Formula & Space group & Case & measured & Theory & Result \\
\hline
zincblende zinc monosulfide & - & - & density = 4.08 g/cm³ (zincblende, theoretical (fully dense)), cohesive energy = 609 kJ/mol, or 3.16 eV per atom (zinc blende) & r²SCAN & density 4.13 g/cm³; energy above competing phases -601 meV/atom; cohesive energy 3.18 eV/atom \\
AgCdInS3 & Cc & no spin & - & r²SCAN & density 4.79 g/cm³; cohesive energy 3.16 eV/atom \\
Ag3AuS2 & R-3m & - & Ag3AuS2 (uytenbogaardtite, R-3c): density = 8.45 g/cm³ (calculated from cell, X-ray) & r²SCAN & density 6.36 g/cm³; energy above competing phases 35 meV/atom; cohesive energy 3.08 eV/atom \\
lithium aluminum ditelluride & I-42d & - & - & r²SCAN & density 3.98 g/cm³; energy above competing phases -57 meV/atom; cohesive energy 3.28 eV/atom \\
potassium zinc orthophosphate & P2_1 & - & - & r²SCAN & density 3.30 g/cm³; energy above competing phases -37 meV/atom; cohesive energy 4.74 eV/atom \\
Ag3AsSe3 & R3c & - & - & r²SCAN & density 6.29 g/cm³; energy above competing phases 18 meV/atom; cohesive energy 2.86 eV/atom \\
Y5SiTe4 & I4/m & - & - & r2SCAN+rVV10 & density 5.78 g/cm³; energy above competing phases 17 meV/atom; cohesive energy 5.16 eV/atom; states at Fermi level 0.48 per eV per atom \\
BaAs2 & Pc & - & - & r2SCAN+rVV10 & density 5.40 g/cm³; energy above competing phases -3 meV/atom; cohesive energy 3.77 eV/atom \\
Ca8In3 & P-1 & - & - & r2SCAN+rVV10 & density 3.05 g/cm³; energy above competing phases -12 meV/atom; cohesive energy 2.75 eV/atom; states at Fermi level 0.32 per eV per atom \\
Sr2PdBe & R3m & - & - & r2SCAN+rVV10 & density 4.03 g/cm³; energy above competing phases 97 meV/atom; cohesive energy 3.32 eV/atom; states at Fermi level 0.63 per eV per atom \\
CuHgInTe3 & Cm & - & - & r²SCAN & density 6.60 g/cm³; energy above competing phases 4 meV/atom; cohesive energy 2.57 eV/atom; states at Fermi level 0.00 per eV per atom \\
CaGa2B2O7 & Cmcm & - & - & r²SCAN & density 3.94 g/cm³; energy above competing phases 30 meV/atom; cohesive energy 5.89 eV/atom \\
C6H8N4 & Pna21 & - & - & r²SCAN & density 1.46 g/cm³; energy above competing phases 160 meV/atom; cohesive energy 4.69 eV/atom \\
Ta11PtSi24 & C2 & - & - & r²SCAN & density 9.19 g/cm³; energy above competing phases 57 meV/atom; cohesive energy 6.10 eV/atom; states at Fermi level 0.24 per eV per atom \\
Na3GdI6 & P2_1/c & - & - & r2SCAN+rVV10 & density 4.49 g/cm³; energy above competing phases 24 meV/atom; cohesive energy 3.14 eV/atom \\
Cu2Hg3S4 & C2/c & - & - & r2SCAN+rVV10 & density 7.55 g/cm³; energy above competing phases 49 meV/atom; cohesive energy 2.73 eV/atom \\